Computed values

1. β-Si3N4, initialized in the P63/m phase: PET-OMat-S+D3(BJ) (machine-learned potential) energy relative to the P31c structure 1.03 meV/atom